Calculated properties

According to r²SCAN, CaC6 (space group Cmcm) has a ρ_calc of 2.32 g/cm^3, an energy relative to competing phases of 126 meV atom⁻¹, a cohesive energy of 6.80 eV atom⁻¹ and a total DOS at the Fermi energy of 0.08 per eV per atom.